DFT results

crystal & symmetry & system & method & energy of formation [eV] \\
\hline
TiMn2 & Fd-3m & neutral Mn vacancy, 24-atom cell, Mn-rich & PET-OMat-S (machine-learned potential) & 2.24 \\
Ta$_{2}$CrPd$_{9}$ & No. 123 & neutral interstitial B atom, pure-element reservoirs, 24-atom supercell & DFT (PBEsol) & 1.18 \\